Calculated properties

niobium at the coincidence-lattice interface between Ru(0001) and the Ta-terminated (0001) face of WC-type TaN, 1.01 nm² of interface per solute atom, surface cell ratio 16:13, relative rotation 13.9°, residual TaN strain 2.2% / 2.2% | r2SCAN (remark: not checked against measurements; an idealized interface, with no sites tried inside the TaN; the host has moments that may be an artifact; the conductor would break within itself first) | E$_{seg}$,FS (solute, bulk Ru substitutional site to Ru fracture surface, negative if bound): -0.58 eV